Computed values

HSE06 predicts that a regular Si-Si bond with added H and F near the interface of Si4O5N2 on Si(001) (depth in Si = 1.0 Å, relative to interface 1) (remark: one site in one model; not checked against measurements) has a passivation energy relative to molecular H₂ and F₂, E_F at Si mid-gap, negative when exothermic of -3.90 eV and a passivation reaction energy (negative if exothermic) from HF (Fermi level at mid-gap of Si) of -0.99 eV.